First-principles data

compound & symmetry & functional & VBM depth below vacuum [eV] \\
\hline
Ag$_{20}$Ge$_{10}$OS$_{20}$(1 0 0) surface & No. 2 & r2SCAN & 4.7 \\
Sr$_{10}$As$_2$Se$_7$(0 1 0) surface & No. 58 & r2SCAN & 2.7 \\
Bi$_2$In$_4$S$_9$(1 0 1) surface & No. 11 & r²SCAN+rVV10 & 5.4 \\
scheelite-type scandium orthovanadate(0 0 1) surface & No. 88 & r2SCAN & 8.1 \\